orthorhombic TiVSi<sub>4</sub> (No. 38) by DFT-PBEsol (remark: doubtful: it includes the strain energy of another functional's geometry) -> enthalpy of formation -0.5 eV/atom
trigonal PtZnGa<sub>2</sub> (No. 164) by optB88-vdW -> enthalpy of formation -0.3 eV/atom
tetragonal magnesium metagermanate (No. 140) by MACE-MPA-0 (machine-learned potential) -> enthalpy of formation -2.0 eV/atom; vs measured: MgGeO3 (phase not stated): formation enthalpy = -1208.3 kJ/mol (298 K)
tetragonal HfNiPb<sub>5</sub> (No. 123) by DFT-PBE -> enthalpy of formation 0.2 eV/atom
MgYLuGe2 (Cmmm) by DFT-PBE (remark: doubtful: it includes the strain energy of another functional's geometry) -> enthalpy of formation -0.7 eV/atom
tetragonal Rb<sub>3</sub>TaO<sub>8</sub> (No. 121) by DFT-PBEsol -> enthalpy of formation -1.5 eV/atom
tetragonal SnGeO<sub>2</sub> (No. 129) by SevenNet-0 (machine-learned potential) (remark: doubtful: it includes the strain energy of another functional's geometry) -> enthalpy of formation -1.2 eV/atom
tetragonal SnZnO<sub>2</sub> (No. 99) by DFT-r2SCAN (remark: doubtful: it includes the strain energy of another functional's geometry) -> enthalpy of formation -1.3 eV/atom
orthorhombic WNbO<sub>4</sub> (No. 65) by DFT-PBEsol (remark: doubtful: it includes the strain energy of another functional's geometry) -> enthalpy of formation -2.3 eV/atom
rhombohedral Cu<sub>2</sub>SnGeO<sub>6</sub> (No. 146) by RPBE (remark: doubtful: it includes the strain energy of another functional's geometry) -> enthalpy of formation -0.8 eV/atom
tetragonal YSc<sub>2</sub>AlN<sub>4</sub> (No. 139) by DFT-PBE (remark: doubtful: it includes the strain energy of another functional's geometry) -> enthalpy of formation -1.5 eV/atom
Y2Ge2Te5 (P-3m1) by DFT-PBE (remark: doubtful: it includes the strain energy of another functional's geometry) -> enthalpy of formation -0.8 eV/atom
tetragonal NiAgIr<sub>2</sub> (No. 99) by DFT-PBEsol -> enthalpy of formation 0.2 eV/atom
rhombohedral TlGa<sub>3</sub>AlN<sub>5</sub> (No. 160) by DFT-PBEsol -> enthalpy of formation -0.4 eV/atom
orthorhombic tungsten niobium rhenium sulfide WNb2ReS8 (Pmm2) by r2SCAN+rVV10 (remark: doubtful: it includes the strain energy of another functional's geometry) -> enthalpy of formation -1.1 eV/atom
hexagonal disodium peroxide (No. 189) by MACE-MPA-0 (machine-learned potential) -> enthalpy of formation -1.2 eV/atom; vs measured: formation enthalpy = -504.6 kJ/mol for Na2O2, or -1.307 eV/atom (298 K)
orthorhombic Pb<sub>2</sub>ZrRuO<sub>6</sub> (No. 25) by SevenNet-0 (machine-learned potential) -> enthalpy of formation -1.7 eV/atom
MgMn6Sn6 (P6/mmm), spins ferromagnetic by revPBE (remark: doubtful: it includes the strain energy of another functional's geometry) -> enthalpy of formation 0.0 eV/atom
trigonal Ta<sub>2</sub>Si<sub>3</sub>C<sub>5</sub> (No. 156) by DFT-PBE -> enthalpy of formation -0.1 eV/atom
AuMg3 (P-6m2) by LAK (remark: doubtful: it includes the strain energy of another functional's geometry) -> enthalpy of formation -0.2 eV/atom
SnGe6SeTe6 (Cm) by DFT-PBEsol (remark: doubtful: it includes the strain energy of another functional's geometry) -> enthalpy of formation -0.1 eV/atom
orthorhombic Cs<sub>2</sub>Sn<sub>2</sub>Cl<sub>3</sub>Br<sub>3</sub> (No. 47) by PBE+D3 -> enthalpy of formation -1.6 eV/atom
tetragonal SrPbZrNbO<sub>6</sub> (No. 82) by vdW-DF-C09 (remark: doubtful: it includes the strain energy of another functional's geometry) -> enthalpy of formation -3.0 eV/atom
rhombohedral SrAg<sub>2</sub>Ga (No. 166) by PET-OMat-S (machine-learned potential) -> enthalpy of formation -0.3 eV/atom
cubic ZnHfF<sub>6</sub> (No. 225) by DFT-PBE -> enthalpy of formation -3.3 eV/atom
orthorhombic TaNbP<sub>2</sub> (No. 25) by DFT (LDA) -> enthalpy of formation -1.1 eV/atom
monoclinic Ni<sub>5</sub>MoO<sub>8</sub> (No. 12) by PBE+U -> enthalpy of formation -1.4 eV/atom
trigonal Mo<sub>2</sub>SSe<sub>2</sub>Te (No. 156) by DFT (LDA) -> enthalpy of formation -0.7 eV/atom
rhombohedral Pb<sub>4</sub>Sb<sub>2</sub>S<sub>5</sub>Te<sub>2</sub> (No. 166) by vdW-DF-cx (remark: doubtful: it includes the strain energy of another functional's geometry) -> enthalpy of formation -0.5 eV/atom
orthorhombic caesium lead chloride (No. 38) by PET-OMat-S (machine-learned potential) -> enthalpy of formation -1.7 eV/atom
monoclinic HfTi<sub>2</sub>O<sub>6</sub> (No. 5) by rev-vdW-DF2 (remark: doubtful: it includes the strain energy of another functional's geometry) -> enthalpy of formation -3.2 eV/atom
rhombohedral ReSSe (No. 160) by DFT-PBE (remark: doubtful: it includes the strain energy of another functional's geometry) -> enthalpy of formation -0.2 eV/atom